Simulation summary

| Compound | Symmetry | Case | Method | Result |
|---|---|---|---|---|
| hexagonal Cu$_3$Sn | P6$_3$/mmc | neutral Sn vacancy, 24 atoms per supercell | r²SCAN | N(E) within ~0.4 eV of E$_F$ 0.263 states/eV per atom |
| cubic Cu$_2$ClBr | P2$_1$3 | - | B3LYP | calculated largest energy gap near the Fermi level 2.413 eV; calculated HOMO-LUMO energy gap ΔE$_{HL}$ 2.413 eV |
| tetragonal Hf2SrBaO6 | No. 121 | (100) surface plane, slab thickness = 11.6 Å | PBEsol | ionization energy 5.91 eV |
| cubic BaCaZr$_2$O$_6$ | Fm-3m | - | MACE-MPA-0+D3(BJ) (machine-learned potential) | mean atomic volume 14.7 Å^3/atom |